{"compound": "perovskite-type LaRh3B", "method": "r2SCAN meta-GGA", "G-modulus [GPa]": 69, "modulus of elasticity in tension [GPa]": 184}
{"compound": "ZrCoH3", "space_group": "Cmcm, orthorhombic", "method": "DFT (PBE)", "G-modulus [GPa]": 70, "modulus of elasticity in tension [GPa]": 181}
{"compound": "EuNbN2", "space_group": "R-3m, rhombohedral", "method": "DFT (PBE)", "G-modulus [GPa]": 127, "modulus of elasticity in tension [GPa]": 315}
{"compound": "MoO3", "space_group": "Ama2, orthorhombic", "method": "r2SCAN+rVV10", "G-modulus [GPa]": 50, "modulus of elasticity in tension [GPa]": 119}
{"compound": "NaTlSe3", "space_group": "Cmc21, orthorhombic", "method": "r2SCAN+rVV10", "G-modulus [GPa]": 11, "modulus of elasticity in tension [GPa]": 30}
{"compound": "Sc2MgNi2", "space_group": "P4/mbm, tetragonal", "system": "no spin", "method": "r2SCAN meta-GGA", "G-modulus [GPa]": 25, "modulus of elasticity in tension [GPa]": 70}
{"compound": "PtPb2", "space_group": "Fm-3m", "method": "r2SCAN+rVV10", "G-modulus [GPa]": 16, "modulus of elasticity in tension [GPa]": 44}
{"compound": "FeNiB", "space_group": "Fmmm, orthorhombic", "method": "r2SCAN meta-GGA", "G-modulus [GPa]": 117, "modulus of elasticity in tension [GPa]": 302}
{"compound": "KFeS2", "space_group": "C2/c, monoclinic", "method": "r2SCAN meta-GGA", "G-modulus [GPa]": 11, "modulus of elasticity in tension [GPa]": 29}
{"compound": "SrMg2Bi2", "space_group": "P-3m1, trigonal", "method": "r2SCAN+rVV10", "G-modulus [GPa]": 26, "modulus of elasticity in tension [GPa]": 64}
{"compound": "BaAgZnP2", "space_group": "I-4m2", "method": "r2SCAN meta-GGA", "G-modulus [GPa]": 23, "modulus of elasticity in tension [GPa]": 61}
{"compound": "IrSi2", "space_group": "Fm-3m, cubic", "method": "r2SCAN meta-GGA", "G-modulus [GPa]": 28, "modulus of elasticity in tension [GPa]": 81}